Computed values

Calculations on LaRu2SiP (space group I4mm) with HSE yield a calculated bandgap of 0.00 eV. With LDA, we obtain for UPSe (space group P4/nmm) a ΔE$_f$ of -0.92 eV/atom. Calculations on YTiF$_6$ (space group Fm$\bar{3}$m) with GGA-PBEsol yield a density of electronic states g(E) within roughly 0.2 eV on either side of the Fermi level of 0.881 states/eV per atom, a spin polarization around the Fermi energy of 100 % and a maximum spin magnetic moment on a single atom of 0.877 Bohr magnetons. Calculations on a sheet of NbSe2Cl2 (+2% uniaxial strain in its plane, at right angles to a shortest lattice vector, other dimensions held) with HSE yield a calculated lowest direct band-gap energy E$_{dir}$ of 2.107 eV, a direction-averaged hole mass m$_h$ (harmonic mean) of 7.612 mₑ, an elastic strain energy of 2.631 meV per atom and a 2D uniaxial stress σ (positive in tension) of 1.288 N/m. With BEEF-vdW, we obtain for ordered AlTe$_{0.5}$Se$_{0.5}$ (space group P3m1) a bulk modulus B of 18 GPa. With PET-OMat-S (machine-learned potential), we obtain for Ti3IrNi3Si5 (space group R3m) (+1% biaxial strain in the (0001) plane) a cell volume per atom of 15.1 Å³ per atom. With r²SCAN, we obtain for Zr3NbGa2C2 (space group P-6m2) a cell volume per atom of 16.3 Å³ per atom. With r2SCAN+D3(BJ), we obtain for ZrP$_2$O$_6$H$_2$ (space group P$\bar{3}$m1) a ΔE$_f$ of -2.38 eV/atom.